Calculated properties

[r²SCAN+rVV10] Sr(PF6)2 [P-4m2]: formation energy = -3.15 eV atom⁻¹
[r²SCAN+rVV10] CsLiBr2 [P4/nmm]: formation energy = -1.90 eV atom⁻¹
[r²SCAN+rVV10] monoclinic In3AsTeSe2 [Cm]: formation energy = -0.50 eV atom⁻¹
[r²SCAN+rVV10] cubic In4SbAs3 [P-43m]: formation energy = -0.30 eV atom⁻¹
[r²SCAN+rVV10] Ba4WN4Cl2 [P21/m]: formation energy = -1.71 eV atom⁻¹
[r²SCAN] trigonal NaLaCdF6 [P3]: formation energy = -3.48 eV atom⁻¹
[r²SCAN] triclinic CaB4O6F2 [P-1]: formation energy = -2.95 eV atom⁻¹
[r²SCAN] double perovskite Sr2DyRuO6: formation energy = -2.74 eV atom⁻¹
[r²SCAN] NaLi2PO4 [Pnma]: formation energy = -2.53 eV atom⁻¹
[r²SCAN] TmCuB5O10 [Ibam]: formation energy = -2.61 eV atom⁻¹
[r²SCAN] orthorhombic Ca4N2S [Cmcm]: formation energy = -1.37 eV atom⁻¹
[r²SCAN] monoclinic Cd2P3Cl [C2/c]: formation energy = -0.49 eV atom⁻¹